With rev-vdW-DF2, we obtain for an adlayer of chd on Rh(211) (1.78 nm² cell, chd: 1,3-cyclohexadiene) (remark: not checked against measurements) a mean adsorption energy per adsorbate at 0.6 per nm² (negative values mean binding) of -2.92 eV, a mean adsorption energy per adsorbate at 1.1 per nm² (negative values mean binding) of -2.90 eV, a mean adsorption energy per adsorbate at 1.7 per nm² (negative values mean binding) of -2.86 eV, a mean adsorption energy per adsorbate at 2.2 per nm² (negative values mean binding) of -2.83 eV and a mean adsorption energy per adsorbate at 3.4 per nm² (negative values mean binding) of -1.90 eV.

Calculations on an adlayer of CH3 on Al/Ni-terminated NiAl(110) (0.94 nm² cell) with RPBE//rev-vdW-DF2 (remark: not checked against measurements) yield a mean adsorption energy per adsorbate at 1.1 per nm² (negative values mean binding) of -1.12 eV, a mean adsorption energy per adsorbate at 7.5 per nm² (negative values mean binding) of -1.13 eV, a mean adsorption energy per adsorbate at 8.5 per nm² (negative values mean binding) of -1.14 eV, a mean adsorption energy per adsorbate at 9.6 per nm² (negative values mean binding) of -1.01 eV and a mean adsorption energy per adsorbate at 10.7 per nm² (negative values mean binding) of -0.85 eV.